DFT results

compound & symmetry & case & functional & remark & result \\
\hline
tetragonal MoFe2ScN & #123 & - & TM & - & volume 12.5 Å³ per atom \\
monoclinic CaGeP2O8 & #12 & - & DFT-PBEsol & - & shear modulus (Hill average) 61.50 GPa; Young's modulus (Hill average) 149.1 GPa; Poisson's ratio (Hill average) 0.212; longitudinal speed of sound in a polycrystal 6.817 km/s; transverse speed of sound in a polycrystal 4.120 km/s \\
tetragonal Ba2Pb2P2O & #139 & - & DFT-PBEsol & - & elastic constant C33 95.36 GPa; elastic constant C44 18.93 GPa; Poisson's ratio (Hill average) 0.272; longitudinal speed of sound in a polycrystal 3.615 km/s; transverse speed of sound in a polycrystal 2.022 km/s; elastic Debye temperature 223.0 K \\
rhombohedral Mg5S3SeTe & #160 & - & DFT-r2SCAN & - & lowest optical phonon at the zone centre (negative if imaginary) 33.25 cm⁻¹ \\
tetragonal RbK4CuO2S & #123 & - & DFT-r2SCAN & - & calculated band gap 1.54 eV \\
triclinic MgZnSeS & #1 & - & DFT-r2SCAN & - & volume 22.2 Å³ per atom \\
tetragonal SrNi2B2N & #139 & on the lattice of SrRh2B2N & AM05 & - & density of states within about 0.2 eV of the Fermi level 0.536 states/eV per atom \\
PtAuAgIn & P42/mmc & - & DFT-PBEsol & - & volume 17.0 Å³ per atom \\
tetragonal PbCd3S4 & #121 & - & DFT (LDA) & - & volume 25.9 Å³ per atom \\
rhombohedral MgCdHg3S5 & #160 & - & DFT-PBEsol & - & formation energy -0.53 eV per atom \\
tetragonal La2InNiB2N2 & #115 & - & DFT-HSE06 & - & volume 14.5 Å³ per atom \\
hexagonal TiNiCuAl & #187 & - & r2SCAN+SOC & - & density of states within about 0.2 eV of the Fermi level 0.596 states/eV per atom \\
tetragonal Hf2RhZn & #123 & - & DFT-PBEsol & - & elastic constant C13 124.0 GPa; elastic constant C33 195.4 GPa; elastic constant C44 56.09 GPa; Poisson's ratio (Hill average) 0.359; longitudinal speed of sound in a polycrystal 4.141 km/s; transverse speed of sound in a polycrystal 1.943 km/s \\
orthorhombic In3GaAl2Sb6 & #25 & - & evGW@r2SCAN & - & calculated band gap 1.01 eV \\
rhombohedral Ba4MgSe5 & #166 & - & DFT-r2SCAN & - & lowest optical phonon at the zone centre (negative if imaginary) 38.79 cm⁻¹; mean electronic relative permittivity 5.144; long-wavelength refractive index (mean over directions) 2.268; birefringence (extraordinary less ordinary index) 0.004 \\
tetragonal CaBeZn2O4 & #121 & - & DFT-PBEsol & - & formation energy -2.12 eV per atom \\
In2SeCl4 & I4/mmm & - & DFT (LDA) & - & volume 26.9 Å³ per atom \\
tetragonal LiAlSe2 & #115 & - & r2SCAN+rVV10 & - & mean electron effective mass 0.22 electron masses \\
ZnCdSb4 & Pc & - & PET-OMat-S (machine-learned potential) & - & formation energy 0.00 eV per atom \\
Tl3H2F & I4/mmm & - & DFT-r2SCAN & - & volume 22.2 Å³ per atom \\
rhombohedral InAlPSb & #160 & +2.4% uniaxial strain along [1-100] & DFT-r2SCAN & - & lattice constant c 41.83 Å; density 4.404 g/cm³; mean distance to the nearest neighbour 2.543 Å; shortest distance from Sb to its first shell of neighbours 2.642 Å; longest distance from Sb to its first shell of neighbours 2.819 Å; mean transverse strain -0.591 % \\
Y3CuSnSe7 & P63 & on the lattice of La3CuSnSe7 & DFT (LDA) & - & calculated smallest direct gap 1.287 eV \\
orthorhombic V3B4 & #71 & +2% uniaxial strain along [100], other dimensions held & HISS & - & calculated band gap 0.00 eV \\
trigonal Ta5NbCN2 & #156 & - & SCAN & doubtful & density of states within about 0.2 eV of the Fermi level 0.369 states/eV per atom \\